Task: estimate the SevenNet-0 (machine-learned potential) result for an iridium-for-strontium substitution in SrSnO$_{3}$ (strontium stannate) (Imma) (1 in every 8 substituted).
Answer: substitution energy 8.5 eV

Q: What does PBEsol give for the (100) surface of CaZnAl (Imm2) (9.0 Å thick layer)?
A: The work function is 3.7 eV.

Task: estimate the r²SCAN result for a palladium-for-ruthenium substitution (site 1 of 4) in Ru$_{4}$Rh$_{3}$Co$_{5}$ (P3m1) (8.33% Pd doping).
Answer: density of states within about 0.4 eV of the Fermi level 1.046 states/eV per atom, spin polarisation near the Fermi level -7.59 %, net spin moment of the cell 32.29 μB and largest spin moment on one atom 2.078 μB

Q: What does SCAN give for ScNi$_{2}$Pt$_{3}$ (Cmmm) (remark: doubtful: it includes the strain energy of another functional's geometry)?
A: The energy of mixing from ScNi5 and ScPt5 in the P6/mmm structure is -142.1 meV/atom.

Task: estimate the LDA result for W$_{4}$Mn$_{3}$Cr$_{5}$Ge$_{2}$Si$_{2}$ (Fmm2).
Answer: net magnetic moment 0.2 μB/atom

Q: What does mBEEF give for a sulfur-for-oxygen substitution (site 1 of 3) in Ga$_{2}$Al$_{3}$O$_{8}$ (C2/m) (1 in every 16 substituted)?
A: The density of states within about 0.4 eV of the Fermi level is 0.336 states/eV per atom.

Q: What does r2SCAN+SOC give for the (100) surface of HfTiTa$_{2}$Ge$_{2}$ (I4mm) (7.6 Å thick layer)?
A: The density of states within about 0.2 eV of the Fermi level is 0.991 states/eV per atom.

Task: estimate the r²SCAN result for a platinum-for-iron substitution in L12 Fe$_{3}$Ga (4.17% Pt doping).
Answer: density of states within about 0.4 eV of the Fermi level 0.455 states/eV per atom, spin polarisation near the Fermi level -39.58 %, net spin moment of the cell 56.66 μB and largest spin moment on one atom 2.676 μB

Q: What does HSE06+D3 give for a sulfur-for-selenium substitution (site 1 of 2) in BPSe$_{4}$ (P222) (1 in every 32 substituted)?
A: The computed widest gap near the Fermi level is 2.493 eV and the computed gap between filled and empty levels is 2.493 eV.

Task: estimate the HISS result for the (101) surface of Ti$_{2}$Co$_{2}$Cu (P4/mbm) (10.5 Å thick layer) (remark: doubtful: it includes the strain energy of another functional's geometry).
Answer: surface energy 2.5 J/m2

Task: estimate the HSEsol result for neutral nitrogen in an interstitial position in SrAgSi (I$\bar{4}$m2) (30 atoms per supercell).
Answer: density of states within about 0.4 eV of the Fermi level 0.430 states/eV per atom

Q: What does HSE06 give for an iron-for-silicon substitution (site 3 of 3) in 6H-silicon carbide (P6$_{3}$mc) (1 in every 24 substituted)?
A: The substitution energy is 4.3 eV.